Calculated properties

Calculations on nitrogen at a Σ13 (510)[001] symmetrical tilt grain boundary in body-centered cubic molybdenum (1.32 solute atoms per nm²) with DFT (PBEsol) (remark: the same calculation in r2SCAN missed its lab check) yield a ΔE_seg of the lowest-energy segregation site vs. the most stable bulk Mo site (negative = favourable) of -1.93 eV.